Ag3PuBr7 in Cm, No. 8 by r²SCAN+rVV10 → formation energy -0.90 eV atom⁻¹
V5Al2 in C2/m, No. 12 by r2SCAN meta-GGA → formation energy -0.20 eV atom⁻¹
NaCmTiO4 in P4/nmm, No. 129 by r2SCAN meta-GGA → formation energy -3.15 eV atom⁻¹
Sr3OTe2 in C2/c, No. 15 by r²SCAN+rVV10 → formation energy -2.32 eV atom⁻¹